Calculations on the 119Sn Mössbauer parameters of In8La2Sn [P4/mmm] with r²SCAN yield a Sn isomer shift δ (vs. CaSnO3 or SnO2) of 2.68 mm/s, a quadrupole splitting (QS) at the Sn site of -0.84 mm/s, a main component Vzz of the EFG tensor at Sn of 10.1 ×10²¹ V/m² and an EFG asymmetry parameter η at the Sn site of 0.00. Calculations on the 119Sn Mössbauer parameters of Ag5Sc6Sn [Immm] with r²SCAN yield a Sn isomer shift δ (vs. CaSnO3 or SnO2) of 1.83 mm/s, a quadrupole splitting (QS) at the Sn site of 0.14 mm/s, a main component Vzz of the EFG tensor at Sn of -1.56 ×10²¹ V/m² and an EFG asymmetry parameter η at the Sn site of 0.81. With r²SCAN, we obtain for the 119Sn Mössbauer parameters of NiPtSn2Zn3 [P63/mmc] a Sn isomer shift δ (vs. CaSnO3 or SnO2) of 1.74 mm/s, a quadrupole splitting (QS) at the Sn site of 0.40 mm/s, a main component Vzz of the EFG tensor at Sn of -4.86 ×10²¹ V/m² and an EFG asymmetry parameter η at the Sn site of 0.00. With r²SCAN, we obtain for the 119Sn Mössbauer parameters of Au4GaSn [Cmc21] a Sn isomer shift δ (vs. CaSnO3 or SnO2) of 2.56 mm/s, a quadrupole splitting (QS) at the Sn site of 0.62 mm/s, a main component Vzz of the EFG tensor at Sn of -7.40 ×10²¹ V/m² and an EFG asymmetry parameter η at the Sn site of 0.31.